Simulation summary

Q: What does HSE06 give for the N–vacancy pair moving on the O sublattice in hexagonal La$_2$O$_3$ in P$\bar{3}$m1 (path: the lowest for long-range travel within one plane, charge -1) (remark: a rival form or path lies close; not checked against measurements)?
A: The lowest principal value of the elastic dipole difference, saddle point minus orientation-averaged ground state (positive = expansive) is 0.1 eV, the middle eigenvalue of ΔP = P$_{saddle}$ − ⟨P$_{ground}$ state⟩, with ⟨ ⟩ the average over orientations (positive for lattice expansion) is 2.0 eV and the maximum eigenvalue of the elastic dipole difference P$_{saddle}$ − ⟨P$_{gs}$⟩, with ⟨ ⟩ the average over orientations (positive = expansive) is 3.8 eV.

Task: estimate the rev-vdW-DF2 result for the dissociation of adsorbed SiClCH3 into adsorbed CH3 and SiCl on the Si-terminated NbSi2(10-12) surface (remark: not checked against measurements).
Answer: surface reaction energy ΔE, each adsorbate in its own cell -0.55 eV